First-principles data

Crystal, Symmetry, System, Theory, Remark, Formation energy [eV]
CaCu7O12, "Im-3, cubic", "neutral copper vacancy (V(Cu)) (6-fold site), relative to the pure elements, supercell of 40 atoms", LDA, doubtful: it includes the strain energy of another functional's geometry, 4.52
HfPt6Cu, "P4/mmm, tetragonal", "neutral hafnium vacancy (V(Hf)), relative to the pure elements, supercell of 32 atoms", SOGGA, doubtful: it includes the strain energy of another functional's geometry, 6.29
Cd6ZnTe7, "R3m, rhombohedral", "neutral tellurium vacancy (V(Te)) (site 7 of 7), relative to the pure elements, supercell of 42 atoms", MACE-MPA-0+D3(BJ) (machine-learned potential), -, 2.19
LaSc3Al8, "P3m1, trigonal", "neutral lanthanum-on-scandium antisite (La(Sc)) (next to 12 Al, 3 La and 1 Sc), relative to the pure elements, supercell of 36 atoms", LDA, doubtful: it includes the strain energy of another functional's geometry, -0.14
RuRhAl2, "Fm-3m, cubic", "neutral aluminum-on-rhodium antisite (Al(Rh)), relative to the pure elements, supercell of 32 atoms", r2SCAN-L, doubtful: it includes the strain energy of another functional's geometry, 1.43
Zn6S4SeTe, "Cm, monoclinic", "neutral zinc vacancy (V(Zn)) (site 5 of 6), relative to the pure elements, supercell of 36 atoms", HSE06, doubtful: it includes the strain energy of another functional's geometry, 4.39
BaV2F6, "P-31m, trigonal", "neutral hydrogen in an interstitial position (H(i)), relative to the pure elements, supercell of 27 atoms", r2SCAN+D3(BJ)-ATM, not the ground state; doubtful: it includes the strain energy of another functional's geometry, 0.70
ordered W0.5Mo0.5Ge0.25Si1.75, "P4mm, tetragonal", "neutral germanium-on-molybdenum antisite (Ge(Mo)) (next to 10 Si), relative to the pure elements, supercell of 48 atoms", HSE06, doubtful: it includes the strain energy of another functional's geometry, 6.85
Ti3VMn4, "P4/mmm, tetragonal", "neutral titanium vacancy (Vac(Ti)) (site 1 of 2), relative to the pure elements, supercell of 32 atoms", PET-OMat-S (machine-learned potential), -, 3.78
MgCdHgS3, "Cm, monoclinic", "neutral mercury vacancy (V(Hg)) (site 2 of 2), relative to the pure elements, supercell of 24 atoms", r2SCAN, -, 3.31
ordered InSe0.75S0.25, "Imm2, orthorhombic", "neutral sulfur-on-selenium antisite (S(Se)) (site 1 of 3), relative to the pure elements, supercell of 32 atoms", rVV10, -, -0.27
potassium dichloroiodate(I) (KICl2), "C2/c, monoclinic", "neutral chlorine vacancy (V(Cl)), relative to the pure elements, supercell of 32 atoms", WC, doubtful: it includes the strain energy of another functional's geometry, 1.80
Sc5Te8, "C2/m, monoclinic", "neutral tellurium vacancy (V(Te)) (site 2 of 3), in the scandium-rich limit, using a cell of 26 atoms", MS1, doubtful: it includes the strain energy of another functional's geometry, -1.06
ordered Hf0.2Zr0.8C, "I4/mmm, tetragonal", "neutral zirconium-on-hafnium antisite (Zr(Hf)), relative to the pure elements, supercell of 50 atoms", PET-MAD-S 1.6 (machine-learned potential), -, 0.13
Nb13W3, "Amm2, orthorhombic", "neutral tungsten vacancy (V(W)) (next to 7 Nb and 1 W), in the niobium-rich limit, using a cell of 32 atoms", optPBE-vdW, doubtful: it includes the strain energy of another functional's geometry, 2.61
RuNi4Al5, "P4/m, tetragonal", "neutral aluminum vacancy (V(Al)) (8-fold site), relative to the pure elements, supercell of 30 atoms", AM05, doubtful: it includes the strain energy of another functional's geometry, 2.90